DFT-PBEsol gives NbMnRuGa [F-43m] (-1.5% biaxial strain in the (001) plane) a total magnetic moment per atom of 0.23 μB/atom. DFT-PBEsol predicts that MnN [I4/mmm] (+2% biaxial strain in the (100) plane, other dimensions held) has a total magnetic moment per atom of 0.00 μB/atom. DFT (LDA) gives tetragonal GdZn$_2$SiGe [P4/mmm] a total magnetic moment per atom of 1.38 μB/atom. DFT-PBEsol gives tetragonal TiFe$_2$Zn [P4/mmm] (remark: doubtful) a total magnetic moment per atom of 0.60 μB/atom. DFT-PBEsol predicts that tetragonal Zr$_2$MnFeIr$_2$Al$_2$ [P$\bar{4}$m2] has a total magnetic moment per atom of 0.11 μB/atom. DFT (LDA) gives orthorhombic Co$_2$Pt [Cmcm] (under uniaxial strain of -3.6% in the [100] direction) a total magnetic moment per atom of 1.25 μB/atom. hybrid DFT (HSE06) gives triclinic Co$_2$Cu$_2$Ni [P1] a total magnetic moment per atom of 0.89 μB/atom. hybrid DFT (HSE06) predicts that tetragonal Ba$_2$FeF$_6$ [I4/mmm] has a total magnetic moment per atom of 0.44 μB/atom.